formula  space group  functional  result
monoclinic Rb₃Cr₃Te₅S  Cm  PET-OMat-S (machine-learned potential)  compression modulus 34 GPa
CdSiPSb  I212121  DFT (LDA)  conduction-band effective mass 0.10 m₀